DFT results

formula  symmetry  system  functional  remark  workfunction [eV]
(100) Sc4AsTe3 surface  No. 139  thickness t = 8.5 Å  r2SCAN+SOC  -  3.18
(001) anti-B-sesquioxide-type Mg3N2 surface  -  thickness t = 10.6 Å  r2SCAN+rVV10  -  3.64
(100) In3Ca2 surface  No. 43  thickness t = 8.1 Å  r2SCAN  -  3.40
Mg5LaAg4  P4/mmm  (101) surface, 9.7 Å film  r2SCAN+D3(BJ)+SOC  -  3.58
TiPdGe  P63mc  (11-20) surface, 8.4 Å film  PBEsol  -  4.47
(100) AlZn2BaGe surface  No. 107  thickness t = 11.1 Å  LDA  -  3.03
(110) CrMo4V4 surface  No. 139  thickness t = 19.2 Å  PBEsol  -  4.70
(010) Pt3FeV2 surface  No. 65  thickness t = 17.0 Å  r2SCAN  not the ground state; doubtful: the cells may be in different spin or electronic states, so their differences needn't come from the stated change  4.67